compound; system; theory; remark; result
slab model of the antipolar orthorhombic Pbca ZrO₂ (100) surface (free-standing, 6 cation layers); indexing cell 10.1 Å × 5.3 Å × 5.1 Å, HF uptake of 1 per 27 Å² per side; PBEsol on r2SCAN+rVV10 geometries; "not checked against measurements; sensitive to the arrangement of H"; absolute electrostatic potential energy difference between the vacuum regions on either side of the slab 0.02 eV
m-Hf₀.₅Zr₀.₅O₂ (001) slab in vacuum (P21/c, 6 cation layers); 3 H₂O adsorbed on each side of the slab per 27 Å² cell, alternating Hf and Zr cation planes; r2SCAN+rVV10; "not checked against measurements; some molecules are loosely bound and turn easily; sensitive to the arrangement of H"; "absolute electrostatic potential energy difference between the vacuum regions on either side of the slab 0.25 eV; ionization energy shift with respect to the bare film (referenced to the bulk band edge, average of both faces) -1.83 eV"
Pca2_1 HfO₂ (010) slab in vacuum (8 cation layers); bulk P along [001], H₂O surface density of 2 per 26 Å² on each of the two faces; r2SCAN+rVV10; "not checked against measurements; sensitive to the arrangement of H"; "absolute electrostatic potential energy difference between the vacuum regions on either side of the slab 0.00 eV; ionization energy shift with respect to the bare film (referenced to the bulk band edge, average of both faces) -0.56 eV"
a free-standing (001) film of 10 cation layers cut from rutile (P42/mnm) TiO2; 2×2 cell, with 4 H2O taken up on each face per 84 Å² cell; r2SCAN on r2SCAN+rVV10 geometries; "not checked against measurements; sensitive to the arrangement of H"; absolute electrostatic potential energy difference between the vacuum regions on either side of the slab 0.01 eV